Simulation summary

With DFT (PBE), we obtain for S_N (next to 6 Nb) in WNb2CN2 [No. 156] (1-in-8 replacement) (remark: doubtful: it includes the strain energy of another functional's geometry) a substitutional energy of 1.92 eV.
Calculations on Pb3SnSSe2Te [No. 47] with DFT-LDA yield a frequency of the highest optical mode at Γ in the computed cell of 182.6 cm^-1.
Calculations on the (11-20) surface of BaAgBi [P63/mmc] (4.9 Å film) with r2SCAN meta-GGA yield a CBM depth below vacuum of 2.73 eV.
Experiment gives bulk SnZnP2 (I-42d) a band gap of 1.66 eV (298 K, direct). With GLLB-SC, we obtain for a (110)-oriented chalcopyrite SnZnP2 surface [No. 122] (thickness t = 8.0 Å) a calculated energy band gap of 1.48 eV.